Computed values

We ran PBEsol on La2Rh3CuAl4 in P-4m2 and found that its DOS within ~0.4 eV of E_F is 0.731 states/eV per atom.
When tetragonal Hf3TaMn2Au18 in I4mm, no. 107 is calculated with N12, the DOS within ~0.4 eV of E_F is 0.988 states/eV per atom, the spin polarization P close to the Fermi level is -21.81 % and the maximum local spin moment is 3.968 μB.
When rhombohedral Au3AgSn3 in R-3, no. 148 is calculated with rev-vdW-DF2, the DOS within ~0.4 eV of E_F is 0.355 states/eV per atom.
When C40 NbSi2 in P6222, no. 180 is calculated with PBEsol, the DOS within ~0.4 eV of E_F is 0.330 states/eV per atom.